Calculated properties

Q: What does PET-OMat-S (machine-learned potential) give for Ga$_2$Ni$_3$Sb$_2$ (C2/m) (uniaxial strain ∥ [100]: +3%)?
A: The volume per atom is 17.3 Å³/atom.

Q: What does GGA-PBEsol give for GaInSeTe (Ima2) ((001)-plane biaxial strain: -2.4%)?
A: The volume per atom is 25.8 Å³/atom.

Task: estimate the MACE-MPA-0 (machine-learned potential) result for GaO$_3$Sc (Pm-3m).
Answer: lowest optical-branch frequency at the BZ center (negative for an imaginary mode) -230.8 cm-1

Q: What does GGA-PBEsol give for SbO2 (Fm-3m) (at 16 GPa)?
A: The lattice parameter a is 5.105 Å, the mass density is 7.677 g/cm3, the mean distance to the closest neighbouring atom is 2.210 Å and the avg. NN distance at the Sb site (8 neighbors) is 2.210 Å.
Measurements on SbO2 (phase not stated) at ambient pressure find a density of 6.47 g/cm³ (297 K).

Q: What does PBE+D3(BJ) give for AsAuClSb (P3m1)?
A: The lattice parameter a is 3.746 Å, the cell length c is 22.48 Å, the mass density is 7.824 g/cm3, the mean distance to the closest neighbouring atom is 2.752 Å, the shortest As nearest-neighbour distance is 2.617 Å and the longest As–X distance (X = first-shell neighbor) is 2.846 Å.

Q: What does RPBE give for BrNPt$_2$ (P-4m2) (cell parameters taken from Pt$_2$NI)?
A: The average Fermi velocity is 1.920 10⁵ m/s.

Task: estimate the PBE+D3(BJ) result for AsBiRb$_6$ (P4/mmm) (at 3 GPa).
Answer: calculated VBM–CBM gap 0.69 eV

Q: What does MACE-MPA-0 (machine-learned potential) give for Co$_3$RuSi$_4$ (R3)?
A: The volume per atom is 11.4 Å³/atom.